First-principles data

HISS run on ScLiSi₂O₆ [C2/c], (001) surface plane, 7.5 Å thin film finished: IP = 7.60 eV
DFT-r2SCAN run on AlHg₂KS₄ [I222], (001) surface plane, 12.7 Å thin film finished: IP = 6.23 eV